Simulation summary

According to DFT-HSE06, Ba3AgNbS6 (R-3c) has a calculated Eg^dir of 1.54 eV and a calculated band-gap energy (incl. SOC) of 1.40 eV.